crystal; space group; theory; remark; net magnetic moment μ [μB per atom]
K₃IrCl₆; P2₁/c, monoclinic; DFT (r2SCAN); -; 0.00
Zn3S2Cl2; Pmmm; DFT (r2SCAN); -; 0.00
wurtzstannite Cu₂HgGeS₄; -; DFT (r2SCAN); -; 0.00
CaCuAs; P6₃/mmc, hexagonal; r2SCAN+rVV10; -; 0.00
MgTeO4; Cmmm; DFT (r2SCAN); -; 0.00
magnesium indium selenide (MgIn₂Se₄); P2₁/m, monoclinic; HSE06+D3; -; 0.00
CsThNi4Ge4; P4/mmm; r2SCAN+rVV10; -; 0.09
Ir4Cd2B3; P-3m1; r2SCAN+rVV10; the magnetic order is undecided; 0.07
ZrTa₄B₁₀; P6̄m2, hexagonal; DFT (r2SCAN); -; 0.00
ZnInGaS₄; I4̄, tetragonal; r2SCAN+rVV10; -; 0.00
Li₅O₂(OH); Cm, monoclinic; DFT (r2SCAN); -; 0.00
AcPtInSn₂; P4mm, tetragonal; DFT (r2SCAN); -; 0.00
Er3Pt4; R-3; DFT (r2SCAN); 4f moments left out; 0.00
RhVO4; Pnma; DFT (r2SCAN); -; 0.00
beta-niobium oxynitride; -; r2SCAN+D4; -; 0.00
SrLuPt2; Pm-3m; DFT (r2SCAN); -; 0.00
Ba₄Pd₁₁Cd₂H₂; R3̄m, rhombohedral; DFT (r2SCAN); -; 0.00
TlBi₂CuS₄; R3m, rhombohedral; DFT (r2SCAN); -; 0.00
Ba₅B₃CN₅; I4mm, tetragonal; DFT (r2SCAN); -; 0.00
Cs₇GdO₅; P1, triclinic; DFT (r2SCAN); the magnetic order is undecided; 0.54
half-Heusler TiIrAs; -; r2SCAN+rVV10; -; 0.00
OsRh₂Ir₂; C2/m, monoclinic; DFT (r2SCAN); -; 0.00
CoRhGe; Pnma, orthorhombic; DFT (r2SCAN); -; 0.50
LaYHf2Be5; P-3m1; DFT (r2SCAN); -; 0.00
strontium niobium oxynitride (SrNbO₂N); Ima2, orthorhombic; r2SCAN+rVV10; -; 0.00
cubic Laves phase ThOs₂; -; DFT (r2SCAN); -; 0.00
AgScP₂S₆; P3̄1c, trigonal; HSE06+D3; -; 0.00
Ni2Pd2Bi3Sb; P-6m2; DFT (r2SCAN); -; 0.00
NdRu3B2; P6/mmm; DFT (r2SCAN); 4f moments left out; 0.00
Lu₃Y₃Th₂Rh₈; Pm3̄m, cubic; r2SCAN+rVV10; -; 0.00
Gd₂Ni₂AlC; Immm, orthorhombic; DFT (r2SCAN); -; 2.63
boehmite (aluminum oxyhydroxide); Cmc2₁, orthorhombic; r2SCAN+rVV10; -; 0.00